Calculated properties

Within optB88-vdW//rev-vdW-DF2, the Si-terminated MoSi2(10-11) slab (hexagonal bulk structure) with SiI4 adsorbed (remark: the same calculation in rev-vdW-DF2 missed its lab check on binding energies) is found to have a ΔG of adsorption at 200 °C and a pressure of 10 Pa, harmonic adsorbate model of 0.46 eV, a ΔG of adsorption at 300 °C and a pressure of 10 Pa, harmonic adsorbate model of 0.72 eV and a ΔG of adsorption at 400 °C and a pressure of 10 Pa, harmonic adsorbate model of 0.99 eV. GaN in the flat-layer P6_3/mmc-type hexagonal structure (planarity imposed), with Ca on 12.5% and Zr on 12.5% of cation sites (fully relaxed Ga36Ca6Zr6N48 supercell, one special quasi-random structure) was studied in GGA-PBEsol (remark: not checked against measurements), where its energy above the wurtzite phase equals 254.8 meV per formula unit. H2 adsorbed on amorphous SiO2 with 4.1 OH per nm², carrying the product of O-H* + RuCp2 → O-Ru(C5H5)* + CpH (1.45 nm² surface unit cell, gas-phase pressure of 10 Pa) was studied in transition-state theory on optB88-vdW//r2SCAN+rVV10 (remark: not checked against measurements; one patch of a glass that a learned potential made; the precursor's own reaction is doubtful; the slab has a lower form), where its lg θ_eq for molecular adsorption at 250 °C, with no reactions considered equals -7.9. w-AlN:Sc with Sc at 16.7% of cation sites ((0001)-oriented film at -1% biaxial strain, single Al40Sc8N48 special quasirandom structure, monodomain) was studied in GGA-PBEsol (remark: not checked against measurements), where its effective piezoelectric coefficient d33,f of a clamped film along the film normal equals 6.20 pm/V. an O vacancy in a stack of amorphous Al2O3 between Ru(0001) electrodes (3.6 Å from the electrode's outer plane at interface 2, in the amorphous Al2O3, at a site bonded to 3 Al, 10.5×10¹³ per cm²) was studied in r²SCAN (remark: one site in one model), where its smallest Al-Al separation across the vacancy equals 2.64 Å. the OH⁻ + MoCl5 fragmentation channel in DEA to gaseous MoCl5(OH) was studied in ωB97M-V//ωB97X-D3(BJ) (remark: not checked against measurements), where its thermodynamic threshold energy at 0 K equals -0.01 eV. Boron in an interstitial position in cubic InP (F-43m, #216) was studied in r2SCAN+rVV10 (remark: may be far off, from a poor partition), where its Bader charge of the B atom in charge state +3 equals 0.42 e, its Bader charge of the B atom in charge state +1 equals -0.88 e and its Bader charge of the B atom in charge state 0 equals -0.31 e. gaseous TaCl5(C2H4) (name: pentachloro(ethylene)tantalum) was studied in binary-encounter-Bethe (BEB) theory on Hartree-Fock orbitals with an ωB97M-V threshold (remark: not checked against measurements; Hartree-Fock's electronic state may differ from DFT's), where its total electron-impact ionization cross section at 100 eV equals 22.5 Å², its total electron-impact ionization cross section at 200 eV equals 17.7 Å², its total electron-impact ionization cross section at 500 eV equals 10.3 Å² and its total electron-impact ionization cross section at 1000 eV equals 6.19 Å².